First-principles data

Calculations on La<sub>3</sub>CuAl<sub>3</sub>Si<sub>2</sub> (P-62m, #189) with vdW-DF-cx yield an electronic DOS in a window of about ±0.4 eV centered on the Fermi energy of 0.476 states/eV per atom.

Calculations on a zirconium-for-titanium substitution in TiTa<sub>2</sub>Nb<sub>5</sub> (I4/mmm, #139) (sublattice concentration 1/4) with rev-vdW-DF2 (remark: doubtful: it includes the strain energy of another functional's geometry) yield a substitutional energy of 0.2 eV.